Lu₅Sn₃ (space group P6₃/mcm) by rev-vdW-DF2 → volume 25.9 Å³ per atom